With PBE, we obtain for monoclinic Ag₃O₄V a calculated bandgap of 0.88 eV.